First-principles data

Compound	System	Method	Remark	Adsorption energy before reaction (negative if bound) [eV]	Reaction energy (from the separated reactants to the product) [eV]
Si(100)-(2×1) passivated with one F per dimer atom (two per dimer)	etch step (*Ge)(*Si)SiF2 + HF(g) → (*Si)SiF3 + *GeH (HF breaking the Si-Ge back bond; once the site has reacted with 1 F2; Ge in place of one of the site's Si neighbours), in-plane supercell area: 1.18 nm2	ωB97M-V//r2SCAN+rVV10 with a CCSD(T) cluster correction	not checked against measurements	-0.31	-1.12